DFT results

formula  space group  case  method  remark  result
CuCd2GaS4  Cm  -  r2SCAN  may be too low, without LO-TO splitting  phonon cutoff frequency 360 cm⁻¹
MnBr2  P-3m1  at 300 K  r2SCAN+U+rVV10  -  median speed of the phonons responsible for heat conduction along the hardest heat-flow direction 1.2 km s⁻¹; median lifetime of heat-carrying phonons along the direction of lowest thermal conductivity 21 ps